Formula	Space group	System	Theory	Result
GaSe (gallium selenide)	-	2D sheet	DFT (PBEsol)	electron affinity 3.7 eV
MgSiO3	C2/m, no. 12	(100) face, 15.5 Å film	DFT (PBEsol)	γ_surf 1.1 J m-2